Calculated properties

Task: estimate the B3LYP-D4/C-PCM result for the first transition state in the aqueous cleavage of the Ti-N bond of Ti(OH)3-NH2 (a cluster model of the oxidised surface of a nitride of Ti) by HF with H3O⁺ (3 further explicit waters, etchant at 1 mol/L, its parts already together, a path on which the metal first binds the new group; at this point: Ti-F forms and 2 H transfers).
Answer: Ti-N distance (bond to the leaving group) 2.174 Å, magnitude of the imaginary frequency 262 cm-1, Ti-F distance (forming bond) 2.486 Å and angle between the forming bond and the bond to the leaving group 77 degrees

Task: estimate the B3LYP-D4/C-PCM result for the intermediate in the aqueous cleavage of the Ti-N bond of Ti(NH2)3-NHTi(NH2)3 (a cluster model of a nitrogen-rich nitride of Ti) by HF2⁻ (3 further explicit waters, etchant at 1 mol/L, a path on which the metal first binds the new group; at this point: with the bond whole and a new group other than water on the metal).
Answer: Ti-N distance (bond to the leaving group) 2.183 Å

Q: What does B3LYP-D4/C-PCM give for the transition state in the aqueous cleavage of the Ti-N bond of Ti(NH2)3-NHTi(NH2)3 (a cluster model of a nitrogen-rich nitride of Ti) by HCl (3 further explicit waters, etchant at 1 mol/L, its parts already together, direct path with no adduct; at this point: Ti-Cl forms and Ti-N breaks)?
A: The Ti-N distance (bond to the leaving group) is 3.258 Å and the magnitude of the imaginary frequency is 74 cm-1.